DFT results

crystal & functional & electron band mass [mₑ] \\
\hline
tetragonal scheelite bismuth orthovanadate & HSE06 & 1.06 \\